formula	case	theory	remark	mean initial-state O 1s binding-energy shift (relative to the same atoms without the defect) [eV]
amorphous InGaZnO4 (a-InGaZnO4)	15 O atoms (those within 4 Å of the defect) at an O vacancy holding one H (charge +1; as H on metal; the missing O was bonded to 3 In; nearest metals In at 2.0 Å, In at 2.1 Å, In at 2.3 Å, Zn at 3.1 Å and In at 3.1 Å)	r2SCAN meta-GGA	not checked against measurements; a learned potential made the glass; without the cell's charged background, about 0.2 eV higher per unit of positive charge	-0.05